Simulation summary

PBE0-D3(BJ)/SMD//B3LYP-D4 with 12 explicit outer waters run on acid ionization [Au(HSO₄)(H₂O)](aq) ⇌ H⁺(aq) + [Au(SO₄)(H₂O)]⁻(aq), ligand, in any protonation state: sulfate (remark: the same calculation in ωB97M-V/SMD missed its lab check; the method's mean absolute error on like measurements is 2.2 log units; a species often fell apart among outer waters) finished: pKa at 25 °C = -2.8
RPBE//rev-vdW-DF2 run on reaction Cu(dmap)2* → Cu(CH3N(CH2)CH2CH(CH3)O)(dmap)* + H* on Al/Cu-terminated θ-CuAl2(101), dmap: 1-dimethylamino-2-propoxide (remark: it probably has a faster way to split) finished: energy of the transition state relative to the gas-phase reactant = 0.08 eV
r2SCAN + T-matrix and Boltzmann transport run on IGZO (space group R3m), W_In center, ordered model, q = +2, 1 unpaired electron(s), no phonon–free-carrier scattering, direction-averaged (remark: this method missed its lab check on dopants that give free carriers; the defect's scattering is probably a little low; leaves out scattering by the defect's spin or reorientation; the change in the bonds probably reaches beyond the atoms calculated; the real, disordered material conducts heat much less well) finished: threshold defect concentration (lowering the lattice thermal conductivity at 300 K by 10%) = 2.3e+19 cm⁻³, threshold defect concentration (lowering the lattice thermal conductivity at 300 K by 50%) = 5.1e+20 cm⁻³
HISS run on A-lanthanum sesquioxide, Co_La center, total magnetization (μB): 3 for q = -1, 2 for q = -2, metastable minimum for q = -2 (remark: it has rearranged away from the named sites; this method missed its lab check) finished: transition level above valence band (-1/-2) = 4.89 eV, transition level below conduction band (-1/-2) = 1.00 eV
RPBE//rev-vdW-DF2 run on MoSi₂(110) surface step SiH₃N(CH₃)₂(a) → SiH₂N(CH₃)₂(a) + H(a) (tetragonal phase, Mo/Si-terminated) (remark: not checked against measurements) finished: reaction energy (each species adsorbed separately) = -0.03 eV
PBEsol run on α-cristobalite SiO2(101) with 4.9 single silanols per nm², band of the bend of CH bonded to two C and O (mixed with the umbrella of CH3 bonded to C; 6 modes per cell) at the reacting site after the step O-H* + Hf(OiPr)4 → O-Hf(OiPr)3* + iPrOH, 1.6 nm² cell (remark: not checked against measurements; another conformer than in r2SCAN+rVV10; the product may have lower forms) finished: infrared intensity (per cell, field normal to the surface) = 6.3 km/mol
HSE06 run on a Si dangling bond (backed by two C and one N) with added SH near the interface of nitrided SiO2 on 4H-SiC(11-20), 0.7 Å into the 4H-SiC from interface 1 (remark: one site in one model; the site was built around H, so may be tight; a lower structure may be missing; its depth differs with its charge; not checked against measurements) finished: binding energy (positive if bound) relative to a free SH radical (charge 0 before and after) = 3.22 eV, binding energy (positive if bound) relative to a free SH radical (Fermi level at the VBM of 4H-SiC) = 1.83 eV, binding energy (positive if bound) relative to a free SH radical (Fermi level at mid-gap of 4H-SiC) = 3.22 eV, binding energy (positive if bound) relative to a free SH radical (Fermi level at the CBM of 4H-SiC) = 2.85 eV
HSE06 run on Si2N2O (space group Cmc21), Bi on Si's site, charge 0, spin 1/2, about C1 symmetry, nucleus: Si with 1 O at 1.63 Å and 3 N at 1.68 to 1.72 Å, 4.67 Å from the atom with the most spin finished: net spin on the atom (in its Voronoi cell) = 0.003 electrons, net s spin on the atom (in its PAW sphere) = -0.001 electrons, net p spin on the atom (in its PAW sphere) = -0.001 electrons, net d spin on the atom (in its PAW sphere) = 0.003 electrons
optB88-vdW//rev-vdW-DF2 run on the reaction Ru(cymene)(tmm)* → Ru(CH2C(CH)CH2)(cymene)* + H* on Ru(0001) precovered with 1.9 tmm per nm², 1.59 nm² cell, cymene: p-cymene, tmm: trimethylenemethane (remark: the same calculation in rev-vdW-DF2 missed its lab check on clean surfaces' barriers; the barrier may be too low, as DFT didn't follow the whole path) finished: activation barrier from the adsorbed reactant = 0.67 eV
rev-vdW-DF2 run on β-Si₃N₄(0001) covered with NH₂ (6.0 nm⁻²) and NH (6.0 nm⁻²), band of the rock of NH2 bonded to Si (2 modes per cell) at the reacting site after the step N-H* + SiPh(OMe)3 → N-SiPh(OMe)2* + MeOH, 1.5 nm² surface cell (remark: not checked against measurements; the product may have lower forms) finished: infrared intensity (per cell, field normal to the surface) = 18 km/mol
PBEsol on HSE06 geometries run on monoclinic HfO2 (space group P21/c), Ti on Hf's site next to Y on Hf's site, charge 0, spin 1/2, about C1 symmetry (remark: a lower, rearranged state exists) finished: net spin on all the Hf atoms = -0.02 electrons, net spin on all the O atoms = 1.03 electrons, net spin on all the Ti atoms = -0.02 electrons, net spin on all the Y atoms = 0.01 electrons
r2SCAN run on Ce-doped polar orthorhombic HfO₂ (Pca2₁) with Ce on 12.5% of cation sites, biaxially strained (0%) (001) film, single Hf₂₈Ce₄O₆₄ SQS, coherent polarization reversal, O-crossing path through Pbcm (cation planes traversed) (remark: not checked against measurements) finished: switching barrier = 177.2 meV per formula unit, energy of the reversed state relative to the start, with the dopants left in place = -0.3 meV per formula unit, spontaneous polarization (half the charge switched along c) = 72.7 μC/cm²